{"formula": "Br₄CdCl₂Ge", "case": "two-dimensional (2D) nanosheet", "xc": "HSEsol", "remark": "doubtful: it includes the strain energy of another functional's geometry", "alloy formation energy referenced to the corresponding CdGeBr₆ and CdGeCl₆ sheets [meV/atom]": 2.442}